Computed values

At the r2SCAN level, diffusion of the pair of substitutional In and a vacancy on Al sites along the Σ3 (112)[1-10] symmetric tilt grain boundary in L12 Al3Sc (remark: not checked against measurements) shows a segregation energy from the same defect in bulk Al3Sc (negative if bound) of -0.53 eV.

According to r²SCAN on HSE06 geometries, a Va_O-Va_Y pair in bixbyite Y2O3 (charge -2, spin 1/2, on the Y site with 6 O at a mean 2.28 Å, about C1 symmetry, nucleus: O with 4 Y at 2.22 to 2.34 Å, 4.29 Å from the atom with the most spin) (remark: the sign means little, as η is near 1) has a quadrupole coupling eQVzz/h of ¹⁷O of 0.85 MHz.

At the r2SCAN level, VN [Fm-3m] (under uniaxial tension along [110], all other stress components relaxed) (remark: not checked against measurements; in r2SCAN the structure is unstable, or nearly so, even before it's strained; earlier instabilities weren't tested) shows an engineering tensile strain at the peak stress of 40 %.

At the ωB97M-V/SMD//B3LYP-D4 level, the second transition state in the aqueous cleavage of the Si-Si bond of SiH(SiH3)2-SiH3 (a cluster model of silicon) by HF2⁻ (4 further explicit waters, etchant at 1 mol/L, associative path; at this point: Si-Si breaks and 2 H transfers) shows a Si-Si Wiberg bond order (bond to the leaving group) of 0.07, an intrinsic atomic orbital charge on the central Si of 0.70 e and an intrinsic atomic orbital charge on the leaving Si of -0.06 e.

At the DD-r²SCAN level, the Cr_In defect in cubic InP [F-43m] (net magnetization 2 μB (q = +1), 3 μB (q = 0)) (remark: may be a broken-symmetry spin state; such barriers missed their lab check, and real ones can be far lower) shows a Marcus capture barrier (electron capture at charge +1) of 1.17 eV, a classical capture barrier from the configuration-coordinate curves (hole capture at charge 0) of 0.04 eV and a Marcus capture barrier (hole capture at charge 0) of 0.02 eV.

At the r²SCAN on r²SCAN+rVV10 geometries level, intact adsorbed F2 on amorphous HfO2 with 6.7 F per nm² (coverage 0.84 per nm²) (remark: one small patch, and a learned potential made the glass; the surface is metastable, as it has a lower form; partly dissociated, with a bond stretched by over 18%; at best metastable, as a reacted form is lower) shows a shift of the vacuum level by the adsorbate (relative to the adsorbate-free surface) of 0.35 eV.

At the r²SCAN+rVV10 level, one Ca atom on suspended single-layer 1H-WSe2 with a pair of neighbouring V_Se in the upper face (adsorbed from above) (remark: this method missed its lab check) shows a height above the sheet's mid-plane of 2.52 Å.

According to RPBE ΔSCF on r²SCAN+rVV10 geometries, an O atom (bonded to Mo) of intact adsorbed MoOCl4 on pristine rhodium (111) substrate (surface coverage 1.01 nm⁻²) (remark: its lab check passed, but had no case like this; at best metastable, as a reacted form is lower; a charge-transfer final state, so the main line may lie higher) has a core-level O 1s binding energy (from the Fermi level, calibrated to one measured line) of 530.07 eV.